First-principles data

Compound	Space group	System	Theory	Result
PtPdSi	Pm, #6	under biaxial strain of +0.75% in the (001) plane	DFT-PBEsol	largest Pt–ligand distance in the first coordination shell 2.922 Å; strain perpendicular to the (001) plane -1.000 %
Re₃Fe₃Pt₂	Amm2, #38	uniaxial strain ε = -4.5% along [001]	DFT-PBEsol	largest Pt–ligand distance in the first coordination shell 2.753 Å; mean lateral strain ε_lat 1.415 %
Fe₂CoPt₃Ni₂	Pmm2, #25	under biaxial strain of +1.5% in the (001) plane	DFT-PBEsol	largest Pt–ligand distance in the first coordination shell 2.665 Å; strain perpendicular to the (001) plane -1.647 %
CaPtGa	Pnma, #62	uniaxial strain ε = +2% along [100]	DFT-r2SCAN	largest Pt–ligand distance in the first coordination shell 2.667 Å; mean lateral strain ε_lat -0.613 %
Pt4GeSi3	Cmc21	-1% biaxial strain in the (001) plane	DFT-r2SCAN	largest Pt–ligand distance in the first coordination shell 2.996 Å; strain perpendicular to the (001) plane 1.006 %
FeCoPtNi	Pmmm, #47	under biaxial strain of +1.6% in the (001) plane	DFT-PBE	largest Pt–ligand distance in the first coordination shell 2.621 Å; strain perpendicular to the (001) plane -1.561 %
PtNi3Si4	Pm	+3% uniaxial strain along [010]	DFT-PBE	largest Pt–ligand distance in the first coordination shell 2.802 Å; mean lateral strain ε_lat -1.146 %
Pt₃NiGeSi₃	Pm, #6	pressure: 8 GPa	DFT-PBEsol	largest Pt–ligand distance in the first coordination shell 2.872 Å; change in cell volume -3.894 %